DFT results

Task: estimate the DFT-r2SCAN result for OsFeMnMgO₆ (R3).
Answer: magnetic moment per atom 0.30 μB/atom

Q: What does r²SCAN+rVV10 give for BeHg₃Te₂Cl₄ (P3m1)?
A: The magnetic moment per atom is 0.00 μB/atom.

Task: estimate the DFT-r2SCAN result for Eu2RhPd2Si3 (Amm2).
Answer: magnetic moment per atom 0.00 μB/atom

Task: estimate the r²SCAN+rVV10 result for Mn₂CuO₄ (P2/m) (remark: the magnetic order is undecided).
Answer: magnetic moment per atom 1.00 μB/atom